When the (101̄0) face of Rh₂In₂Sn (P3̄m1, no. 164) (3.8 Å film) is calculated with r²SCAN (remark: doubtful), the density of states within about 0.2 eV of the Fermi energy is 0.676 states/eV per atom.
We ran GGA-PBEsol on substitutional Cd on the Cu site (site 2 of 5) in Co₃Ag₄Cu₅ (P3m1, no. 156) (20% Cd) and found that its density of states within about 0.4 eV of the Fermi energy is 0.597 states/eV per atom, its spin polarization near EF is -49.38 % and its largest local magnetic moment (spin contribution) is 1.726 μB.
We ran LDA on the (110) face of Ni₃Te₂Se₄ (C2/m, no. 12) (10.8 Å film) and found that its workfunction is 5.25 eV.
When substitutional Zr on the Ti site in B19 TiPt (Pmma, no. 51) (25% Zr) is calculated with r²SCAN, the lattice parameter along the a axis is 4.672 angstrom, the b is 2.800 angstrom, the lattice constant c is 4.945 angstrom, the mean dopant-site bond length (CN = 12) is 2.865 angstrom and the relative change in volume per atom is 4.670 %.
We ran LDA on substitutional Mg on the Ti site in MnTiVSe₄ (P1, no. 1) (1 in 4) and found that its net spin magnetisation per cell is 0.043 μB and its largest local magnetic moment (spin contribution) is 4.246 μB.
When Cu substituting for Cd in Ag2CdSiS4 (Pmn21) (1 in 4) is calculated with GGA-PBEsol, the energy of substitution is 1.19 eV.
We ran r²SCAN on substitutional Ta on the Nb site in NbPt₆In (P4/mmm, no. 123) (1 in 4) and found that its energy of substitution is -0.28 eV.
When ordered NpAs₀.₂₅P₀.₇₅ (Im3̄m, no. 229) is calculated with AM05, the density of states within about 0.4 eV of the Fermi energy is 2.401 states/eV per atom, the spin polarization near EF is 85.47 % and the largest local magnetic moment (spin contribution) is 3.645 μB.
When TlCdSbBr6 (P312) is calculated with HLE16 (remark: doubtful), the average electron effective mass is 1.99 m_e.
We ran MS0 on the (100) face of In₅GaP₆ (C2, no. 5) (18.5 Å film) and found that its CBM depth below vacuum is 3.89 eV.
When SrAu2Al2 (P4/nmm) is calculated with r²SCAN, the theoretical band gap Eg is 0.00 eV.
We ran HSE on RuNi₂Cu₂ (R3̄m, no. 166) and found that its density of states within about 0.2 eV of the Fermi energy is 0.465 states/eV per atom.